DFT results

Q: What does HSE06 hybrid DFT give for the (110) surface of β-RbCrCl3 (space group C2/m) (12.0 Å film) (remark: not the ground state)?
A: The EA is 1.9 eV.

Task: estimate the r2SCAN meta-GGA result for an atomically thin sheet of Hf2VSnS8 (space group P2/m) (1 layer).
Answer: EA 6.2 eV

Q: What does r2SCAN meta-GGA give for the (100) surface of In2Al3P2As3 (space group Imm2) (4.1 Å film)?
A: The EA is 3.5 eV.

Q: What does HSE06 hybrid DFT give for the (010) surface of Ba3SiI2 (space group Fddd) (6.9 Å film)?
A: The EA is 1.8 eV.

Task: estimate the HISS result for the (11-20) face of LiTbSe2 (space group R-3m) (4.0 Å film).
Answer: EA 2.4 eV

Task: estimate the BEEF-vdW result for the (1 1 0) face of ordered GeSe0.25Te0.75 (space group P2/c) (10.4 Å film) (remark: doubtful: the cells may differ in a second way, such as a distortion that only some of them made, so their differences needn't come from the stated change).
Answer: EA 3.8 eV

Q: What does r2SCAN meta-GGA give for the (1 0 0) face of Sr2CuGe2O7 (space group P-421m) (4.1 Å film)?
A: The EA is 3.8 eV.

Task: estimate the TASK result for an atomically thin sheet of SbSeCl (space group P3m1) (1 layer) (remark: doubtful).
Answer: EA 3.8 eV

Q: What does optB88-vdW give for the (0 1 0) face of Cs2SiH2F4 (space group C2/m) (11.8 Å film)?
A: The EA is 1.1 eV.

Q: What does rVV10 give for an atomically thin sheet of PtSSe (space group Pm) (1 layer)?
A: The EA is 4.7 eV.

Task: estimate the HSE06 hybrid DFT result for the (1 1 0) face of Fr2TlRhF6 (space group Fm-3m) (6.5 Å film).
Answer: EA 1.8 eV

Task: estimate the DFT-LDA result for La substituting for Sc in a sheet of ScInS3 (1 in 4) (remark: doubtful).
Answer: EA 4.8 eV